First-principles data

1. Ga₃Al₃P₄N₂ (P3m1, No. 156): PBEsol+SOC bulk modulus 103 GPa
2. MnTiSb₂ (P3̄m1, No. 164): HSE12 bulk modulus 68 GPa
3. MoPt₃Si₂ (P4/mmm, No. 123): r²SCAN bulk modulus 238 GPa
4. Ti6NiS2 (P-62m): PET-OMat-S (machine-learned potential) bulk modulus 143 GPa